Simulation summary

WVS4 in Pmmn, ultrathin sheet, number of layers: 1 / r2SCAN / vacuum work function: 5.96 eV
NbSSe in P-3m1, ultrathin sheet, 2 ML / PBE+D3(BJ) / vacuum work function: 5.59 eV
TiRuNiGa in P4mm, (110) surface plane, t_film = 6.5 Å / PBEsol / vacuum work function: 4.67 eV
LiGaGe in P63mc, (11-20) surface, 10.5 Å film / PBEsol / vacuum work function: 4.14 eV
ordered TaTe0.5S1.5, ultrathin sheet / revPBE / vacuum work function: 5.27 eV
Li2AgSn in Fm-3m, (110) surface plane, t_film = 8.9 Å / revPBE / vacuum work function: 3.45 eV
CoSi2, (110) thin film, roughly 10 angstroms thick / PBEsol / vacuum work function: 4.78 eV
NbWTe4 in Cm, ultrathin sheet, 2 ML / PBE+D3(BJ) / vacuum work function: 4.93 eV
InBi, (100) thin film, roughly 12 angstroms thick / LDA / vacuum work function: 4.41 eV
L11 PtAg in R-3m, (11-20) surface plane, t_film = 9.7 Å / PBEsol / vacuum work function: 4.74 eV
CuSnO2 in P4/nmm, (100) surface plane, t_film = 5.7 Å / PBE / vacuum work function: 4.73 eV
TiTaSi2 in Immm, (100) surface, 3.6 Å film / PW91 / vacuum work function: 3.70 eV